First-principles data

With r²SCAN, we obtain for RbNdO2 (space group R-3m, rhombohedral) an electrons per atom (filled shells, Rb 4p) of 5.9, a band centre from the valence band top (filled shells, Rb 4p) of -9.89 eV, an electrons per atom (filled shells, Nd 5d) of 1.3, a band centre from the valence band top (filled shells, Nd 5d) of -1.40 eV, an electrons per atom (filled shells, O 2p) of 5.0 and a band centre from the valence band top (filled shells, O 2p) of -0.87 eV.
Calculations on Tl2MnZr2Te6 (space group C2/m) with r2SCAN+rVV10 yield a formation energy of -0.75 eV per atom.
With r²SCAN, we obtain for La2Ag2O2TeS (space group P4mm, tetragonal) a gap slope with pressure of 40.8 meV/GPa, a theoretical gap slope with log volume of -2.91 eV, a theoretical least direct gap slope with log volume of -2.91 eV and a hydrostatic bulk modulus of 71.4 GPa.
With r²SCAN, we obtain for PtCuSb4 (space group P21/c, monoclinic) an electrons per atom (filled shells, Sb 5p) of 3.3 and a band centre from the Fermi level (filled shells, Sb 5p) of -3.33 eV.
With r2SCAN+U, we obtain for rhombohedral CoZrF6 (space group R-3) a bulk modulus of 11 GPa.
With r²SCAN, we obtain for MgAu14Ge (space group Amm2, orthorhombic) a volume of 17.5 Å³ per atom.
Calculations on La3FeBi (space group R3m, rhombohedral) with r2SCAN+rVV10 yield an electrons per atom (filled shells, Bi 6s) of 1.6, a band centre from the Fermi level (filled shells, Bi 6s) of -11.00 eV, an electrons per atom (filled shells, Bi 6p) of 3.7 and a band centre from the Fermi level (filled shells, Bi 6p) of -2.61 eV.
Calculations on Ti3VN4 (space group Pm-3m, cubic) with r²SCAN yield a states at the Fermi level of 0.29 per eV per atom.